Simulation summary

* Al8LaNi4 [I4/mmm]: r2SCAN real part of the dielectric function at 633 nm 2.2, imaginary part of the dielectric function at 633 nm 18
* AlHf4In5 [P4/m]: r2SCAN real part of the dielectric function at 633 nm 5.2, imaginary part of the dielectric function at 633 nm 22
* Sc4PtGa3 [P4/mmm]: r2SCAN real part of the dielectric function at 633 nm -2.6, imaginary part of the dielectric function at 633 nm 22
* YPt6Sn [P4/mmm]: r2SCAN real part of the dielectric function at 633 nm 6.3, imaginary part of the dielectric function at 633 nm 29